## CoMn3B2 in Fmm2
MACE-MPA-0 (machine-learned potential) results
formation energy per atom: -0.40 eV/atom

## trigonal Ba3Se2Te in P-3m1, no. 164
B3LYP+SOC results
computed bandgap: 2.60 eV

## triclinic ordered Zn0.5Cd0.5N6 in P1, no. 1
LAK results
remark: doubtful: it includes the strain energy of another functional's geometry
energy of mixing ΔE_mix (reference states: ZnN6 and CdN6, both in space group C2): 11.52 meV atom⁻¹

## trigonal Cu3Hg2Ag in P-3m1, no. 164
PET-OMat-S (machine-learned potential) results
volume: 16.1 A^3/atom

## baddeleyite-type NbNO in P21/c, +0.5% biaxial strain in the (010) plane
PET-OMat-S+D3(BJ) (machine-learned potential) results
ΔE vs. the undeformed cell: 0.639 meV atom⁻¹
direction-averaged in-plane stress σip (positive for tension): 1.880 GPa

## SrMn2Bi2 in I4/mmm, at 0.5 GPa
DFT-LDA results
remark: doubtful: the gap is so narrow that the bands may be crossed or inverted
computed minimum direct energy gap: 0.283 eV

## trigonal PtRbO6I in P312, no. 149, -1.6% biaxial strain in the (11-20) plane
DFT (PBEsol) results
lowest optical-branch frequency at the BZ center (negative for an imaginary mode): 71.65 1/cm
mean high-frequency relative permittivity: 4.200
long-wavelength refractive index n∞ averaged over polarisation directions: 2.049

## cubic AlPtRhMn in F-43m, no. 216
r2SCAN meta-GGA results
lowest optical-branch frequency at the BZ center (negative for an imaginary mode): 160.9 1/cm

## tetragonal ordered Mg0.2Hg0.8S0.2Te0.8 in I-4m2, no. 119, -1.5% biaxial strain in the (001) plane
MACE-MPA-0 (machine-learned potential) results
volume: 34.1 A^3/atom

## trigonal ordered In0.125Ga0.875Se0.75S0.25 in P3m1, no. 156
rVV10 results
volume: 25.4 A^3/atom

## RhPtCu4 in P4/mmm
r2SCAN meta-GGA results
basal-plane resistivity due to electron-phonon scattering at 300 K: 6.939 μΩ·cm
phonon-limited resistivity along the c axis at 300 K: 12.99 μΩ·cm
λ: 0.258
average distance an electron travels between collisions at 300 K: 12.21 nm

## half-Heusler PtHfGe, +1.2% uniaxial strain along [001]
optB88-vdW results
remark: without LO-TO splitting
highest-frequency Γ mode without LO–TO splitting: 180 1/cm